{"formula": "triclinic La₂O₉W₂", "xc": "r2SCAN", "Raman shift of the strongest line [cm-1]": 885, "integrated intensity of the strongest Raman line as a percentage of the total": 24, "scattering efficiency of the strongest Raman line [×10⁻⁹ per cm per sr]": 410, "sum of the scattering efficiencies of all Raman lines [×10⁻⁹ per cm per sr]": 1700, "average electronic dielectric constant": 4.54}
{"formula": "AlCa₂InS₅", "sg": "Cmc2₁", "xc": "r2SCAN", "second-order elastic constant C11 [GPa]": 131, "second-order elastic constant C12 [GPa]": 34.0, "second-order elastic constant C13 [GPa]": 21.3, "second-order elastic constant C22 [GPa]": 66.8, "second-order elastic constant C23 [GPa]": 45.6, "second-order elastic constant C33 [GPa]": 55.5}
{"formula": "BFN₂Sr₂", "sg": "Pnma", "case": "free carriers (electrons)", "xc": "HSE06 + SOC", "Seebeck coefficient (1e+18 cm⁻³ doping, 600 K) [μV K⁻¹]": -483, "Seebeck coefficient (1e+19 cm⁻³ doping, 600 K) [μV K⁻¹]": -288, "Seebeck coefficient (1e+20 cm⁻³ doping, 600 K) [μV K⁻¹]": -118}
{"formula": "Ca₃CuO₆Rh", "sg": "C2/c", "case": "at 600 K", "xc": "r2SCAN", "κL [W/m·K]": 2.2, "κL (isotopically pure) [W/m·K]": 2.2, "lattice thermal conductivity κL for 100 nm grains [W/m·K]": 2.0, "phonon thermal diffusivity Dph [mm²/s]": 0.67, "CV per unit volume [MJ/(m³ K)]": 3.24, "heat-capacity-weighted anharmonic phonon linewidth as a percentage of frequency": 5.0}
{"formula": "Ba₆SSe₃Te₂", "sg": "C2/m", "case": "at 600 K", "xc": "r2SCAN+rVV10", "third-order anharmonic force in classically sampled thermal configurations as a percent of the harmonic force": 27, "percent 4-phonon contribution to τ⁻¹ of heat-carrying phonons": 16, "percentage contribution of tunneling to thermal conductivity": 15}
{"formula": "Ag₂S₂SnTe", "sg": "Cmc2₁", "xc": "r2SCAN+rVV10", "remark": "without LO-TO splitting", "top zone-centre optical mode [cm-1]": 355}
{"formula": "CRh₃Sm", "sg": "Pm3̄m", "case": "free carriers (electrons)", "xc": "r2SCAN + SOC", "remark": "The undoped crystal's own electrons and holes change the coefficient by 10 μV/K or more up to 10²¹ per cm³ at 300 K, up to 10²¹ at 600 K and up to 10²¹ at 900 K, and the second set's often at heavier doping and lower temperature too. Those values hang on the overlap, and on giving electrons and holes the same relaxation time. r2SCAN can close a real gap. In the DFT code and without spin-orbit coupling, HSE06 gives these bands no gap", "Seebeck coefficient (1e+18 cm⁻³ doping, 300 K) [μV K⁻¹]": -8, "Seebeck coefficient (1e+19 cm⁻³ doping, 300 K) [μV K⁻¹]": -8, "Seebeck coefficient (1e+20 cm⁻³ doping, 300 K) [μV K⁻¹]": -8, "Seebeck coefficient (1e+21 cm⁻³ doping, 300 K) [μV K⁻¹]": -8}
{"formula": "NaClO₄·H₂O", "sg": "C2/c", "xc": "r2SCAN", "phonon cut-off frequency ν_max [cm-1]": 3760, "zone-center wavenumber νLO of the highest longitudinal mode [cm-1]": 3760, "mean phonon frequency [cm-1]": 719, "Debye temperature θD from the average phonon frequency [K]": 1379, "widest phononic band gap [cm-1]": 1975, "zero-point energy [meV per atom]": 133.7}
{"formula": "SiAsTe3", "sg": "R-3", "case": "holes", "xc": "HSE06 + SOC", "Seebeck coefficient (1e+18 cm⁻³ doping, 600 K) [μV K⁻¹]": 615, "Seebeck coefficient (1e+19 cm⁻³ doping, 600 K) [μV K⁻¹]": 417, "Seebeck coefficient (1e+20 cm⁻³ doping, 600 K) [μV K⁻¹]": 220, "Seebeck coefficient (1e+21 cm⁻³ doping, 600 K) [μV K⁻¹]": 60}
{"formula": "LaNaSe₂", "sg": "R3̄m", "xc": "r2SCAN+rVV10 and r2SCAN", "averaged LO-phonon energy ELO [meV]": 26}
{"formula": "CdMgSeTe", "sg": "Cc", "xc": "r2SCAN+rVV10", "root-mean-square displacement of tellurium atoms along a at 298 K [Å]": 0.125, "root-mean-square displacement of tellurium atoms along b at 298 K [Å]": 0.130, "Te c-axis RMS displacement at 298 K [Å]": 0.128, "root-mean-square displacement of selenium atoms along a at 298 K [Å]": 0.124, "root-mean-square displacement of selenium atoms along b at 298 K [Å]": 0.129, "Se c-axis RMS displacement at 298 K [Å]": 0.119}
{"formula": "Nd₂S₅U", "sg": "Pnma", "xc": "r2SCAN+U", "remark": "without LO-TO splitting", "top zone-centre optical mode [cm-1]": 335}